According to LDA, ordered Ga0.25Al0.75N (space group Cm, No. 8) has a conduction-band effective mass of 0.28 m0. According to PBEsol, spinel CoNi2S4 (biaxial ε_∥ = -2.4%, (001) plane) has a mass density of 5.282 g/cm3, a mean distance to the closest neighbouring atom of 2.120 Å, a shortest center-to-vertex distance in the Co coordination polyhedron of 2.080 Å, a distance from cobalt to the furthest atom in its first coordination sphere of 2.080 Å and a lattice strain perpendicular to the (001) planes of 1.924 %. At the GW (G0W0 from PBEsol) level, Al2CS (space group R3m, No. 160) (uniaxially strained by +1% along [1-100]) shows a calculated smallest direct gap of 2.623 eV. According to CHGNet 0.3.0 (machine-learned potential), Pb3Cu3Sb2WO14 (space group P321, No. 150) (remark: without LO-TO splitting) has a top zone-centre optical mode of 674 cm^-1. At the PBEsol level, GeSi3O8 (space group P2/m) (-2% biaxial strain in the (010) plane) shows an average volume per atom of 8 Å3/atom. According to PBE, MnFeCo2Ni4 (space group P-4m2) has a calculated band gap of 0.0 eV. According to PET-OMat-S+D3(BJ) (machine-learned potential), a 2D sheet of hafnium diselenide (HfSe2) has a frequency of the lowest Γ-point optical mode (negative values denote imaginary frequencies) of 81.07 cm^-1. At the r²SCAN level, Sn3SeTe2 (space group P-3m1) shows an average volume per atom of 30 Å3/atom.